Simulation summary

A Zn atom (bonded to 4 O; 3.91 Å from the defect) at an O vacancy holding one H (charge +1; as H on metal; the missing O was bonded to 1 Ga and 2 Zn; nearest metals Ga at 1.7 Å, Zn at 2.2 Å, Zn at 2.3 Å, Ga at 3.2 Å and Ga at 3.4 Å) in InGaZnO4 with an amorphous structure was studied in LAK on r2SCAN geometries (remark: such values missed their lab check; a learned potential made the glass), where its ⁶⁷Zn NQCC (C_Q) equals 16.5 MHz.